DFT results

monoclinic In2GaAlNP3 [Cm, no. 8] by PET-OMAD-S (machine-learned potential) -> excess enthalpy over a mechanical mixture of R3m Ga3AlNP3 and R3m In3AlNP3 -43.52 meV/atom